Calculated properties

Cu3Au-type MnPt3 (spin-polarized, FM) was studied in DFT (PBEsol), where its density of states within about 0.4 eV of the Fermi level equals 0.798 states/eV per atom, its spin polarisation near the Fermi level equals 35.24 % and its largest spin moment on one atom equals 3.705 μB. In experiments on MnPt3 (Cu3Au type, Pm-3m), the ordered moment is 3.64 μB (for Mn, ordered state).